SrPt2Ag3 intermetallic in No. 191; r2SCAN+SOC; average volume per atom: 20.1 Å3/atom